{"compound": "BaSrAg2Zn2", "space_group": "P-3m1", "system": "neutral Ag vacancy, 24-atom cell, from the pure elements", "method": "HSE", "remark": "doubtful: it includes the strain energy of another functional's geometry", "formation energy [eV]": 0.7}
{"compound": "tetragonal Ba2SmCu3O6", "space_group": "P4/mmm, No. 123", "system": "substitutional chlorine impurity at the oxygen site (5-fold site), 1 in 24", "method": "MS-B86bl", "remark": "doubtful: the cells may be in different spin or electronic states, so their differences needn't come from the stated change", "average DOS within approximately ±0.4 eV of the Fermi level [states/eV per atom]": 0.374, "spin polarization ratio near the Fermi energy [%]": 64.07, "net spin magnetisation per cell [Bohr magnetons]": 19.86}
{"compound": "tetragonal Hf3RhCo2", "space_group": "P4/mmm, No. 123", "method": "SevenNet-l3i5 (machine-learned potential)", "bulk modulus B [GPa]": 167}
{"compound": "orthorhombic Y3AsS2", "space_group": "Immm, No. 71", "system": "(100) surface, 3.9 Å film", "method": "HSE", "calculated bandgap [eV]": 0.0}
{"compound": "Ni4Au3", "space_group": "I4/mmm", "method": "r²SCAN", "average DOS within approximately ±0.2 eV of the Fermi level [states/eV per atom]": 0.801, "spin polarization ratio near the Fermi energy [%]": -60.56, "maximum local spin moment [Bohr magnetons]": 0.682}
{"compound": "TlAu3O6", "space_group": "C2/m", "method": "GW (G0W0 from r2SCAN)", "calculated minimum direct band gap [eV]": 2.404}
{"compound": "FeCo5", "space_group": "P4/mmm", "method": "MEAM (force field)", "volume per atom [A^3/atom]": 11}
{"compound": "monoclinic KEuSiS4", "space_group": "P21/m, No. 11", "method": "r²SCAN", "average DOS within approximately ±0.4 eV of the Fermi level [states/eV per atom]": 0.421, "spin polarization ratio near the Fermi energy [%]": 70.72, "maximum local spin moment [Bohr magnetons]": 6.197}
{"compound": "rhombohedral CrAlF6", "space_group": "R-3, No. 148", "method": "DD-r2SCANH", "calculated width of the largest electronic gap close to EF [eV]": 9.746, "calculated electronic gap between occupied and empty levels [eV]": 9.746, "maximum local spin moment [Bohr magnetons]": 2.618}
{"compound": "YScTe3", "space_group": "P21/m", "method": "r²SCAN", "volume per atom [A^3/atom]": 33}
{"compound": "trigonal BaCaZn2Sn2", "space_group": "P-3m1, No. 164", "system": "(11-20) surface, 4.7 Å film", "method": "HSE", "VBM depth below vacuum [eV]": 3.3}
{"compound": "trigonal Lu2CAt2", "space_group": "P-3m1, No. 164", "method": "rVV10", "remark": "without LO-TO splitting", "maximum zone-center phonon frequency (no LO-TO splitting) [1/cm]": 436}
{"compound": "monoclinic Hf2Zr2Al2C5", "space_group": "Cm, No. 8", "system": "substitutional silicon impurity at the aluminum site (4-fold site), 1 in 6", "method": "HSE03", "average DOS within approximately ±0.4 eV of the Fermi level [states/eV per atom]": 0.227}
{"compound": "Zr4RuAlC2", "space_group": "P-6m2", "system": "(11-20) surface, 4.9 Å film", "method": "HSE", "remark": "doubtful: it includes the strain energy of another functional's geometry", "E_surf [J/m²]": 2.2}
{"compound": "Au3Ge2", "space_group": "P-1", "system": "(010) surface, 10.5 Å film", "method": "DFT-LDA", "electron work function [eV]": 4.8}
{"compound": "PbCd3S4", "space_group": "Pm", "system": "neutral Cd-on-Pb antisite, 32-atom cell", "method": "BEEF-vdW", "calculated width of the largest electronic gap close to EF [eV]": 1.223, "calculated electronic gap between occupied and empty levels [eV]": 1.223}
{"compound": "Ag5Al", "system": "(11-20) film, about 9 Å thick ({110} on the underlying cubic axes), with Pd for the outermost Ag", "method": "HSE", "calculated bandgap [eV]": 0.0}
{"compound": "Ir4InSe8", "space_group": "F-43m", "system": "(001) surface, 15.9 Å film", "method": "r²SCAN", "E_surf [J/m²]": 0.5}
{"compound": "triclinic Fe2Si8As3P5", "space_group": "P1, No. 1", "method": "HSE", "volume per atom [A^3/atom]": 16}
{"compound": "rhombohedral SnSb2Te4", "space_group": "R-3m, No. 166", "system": "substitutional gold impurity at the tin site, 1 in 4", "method": "HSE", "calculated width of the largest electronic gap close to EF [eV]": 0.495, "calculated electronic gap between occupied and empty levels [eV]": 0.000}
{"compound": "Heusler NbRu2Al", "system": "substitutional iron impurity at the aluminum site, 1 in 8", "method": "r²SCAN", "average DOS within approximately ±0.4 eV of the Fermi level [states/eV per atom]": 0.127, "spin polarization ratio near the Fermi energy [%]": -17.53, "net spin magnetisation per cell [Bohr magnetons]": 4.718, "maximum local spin moment [Bohr magnetons]": 3.494}
{"compound": "cubic RhPdNiAl", "space_group": "F-43m, No. 216", "system": "substitutional copper impurity at the nickel site, 1 in 8", "method": "r2SCAN+rVV10", "average DOS within approximately ±0.4 eV of the Fermi level [states/eV per atom]": 0.640, "spin polarization ratio near the Fermi energy [%]": -61.16, "net spin magnetisation per cell [Bohr magnetons]": 7.364, "maximum local spin moment [Bohr magnetons]": 0.914}
{"compound": "monoclinic Nb5In2", "space_group": "C2/m, No. 12", "system": "(001) surface, 14.7 Å film", "method": "r2SCAN+SOC", "average DOS within approximately ±0.2 eV of the Fermi level [states/eV per atom]": 0.893}
{"compound": "HfTi2Te6", "space_group": "P-31m", "method": "PET-OMat-S (machine-learned potential)", "remark": "doubtful: it includes the strain energy of another functional's geometry", "formation energy referenced to the P-3m1 phases of TiTe2 and HfTe2 [meV/atom]": 9.491}
{"compound": "orthorhombic Ti2N2O", "space_group": "Cmc21, No. 36", "method": "DFT-LDA", "minimum optical phonon frequency ω_min at the Γ point (imaginary modes negative) [1/cm]": 87.79}
{"compound": "trigonal SrSbAsO6", "space_group": "P312, No. 149", "system": "(11-20) surface, 7.7 Å film", "method": "r²SCAN", "calculated bandgap [eV]": 2.8}
{"compound": "La2Pd2Sn", "space_group": "P4/mbm", "system": "(100) surface, 3.9 Å film", "method": "r²SCAN", "remark": "doubtful", "average DOS within approximately ±0.2 eV of the Fermi level [states/eV per atom]": 0.886}
{"compound": "In2AlNP2", "space_group": "Imm2", "system": "(010) surface, 7.9 Å film", "method": "r²SCAN", "E_surf [J/m²]": 0.9}
{"compound": "trigonal NiRe2O8", "space_group": "P-3m1, No. 164", "system": "2D slab, 2 layers", "method": "rVV10", "mh* (harmonic average over directions) [m0]": 2.631, "maximum local spin moment [Bohr magnetons]": 1.624}
{"compound": "WMoSe2Te2", "system": "neutral tungsten-on-molybdenum antisite defect in a sheet, 36-atom cell", "method": "TM", "electron affinity (EA) [eV]": 3.8}
{"compound": "trigonal GeSi3C3Sn", "space_group": "P3m1, No. 156", "system": "neutral tin vacancy (site 1 of 2), 48-atom cell, from the pure elements", "method": "r2SCAN+SOC", "remark": "doubtful: it includes the strain energy of another functional's geometry", "formation energy [eV]": 3.8}
{"compound": "cubic TaWCr2", "space_group": "Fm-3m, No. 225", "system": "(110) surface, 8.6 Å film", "method": "HSE", "electron work function [eV]": 4.9}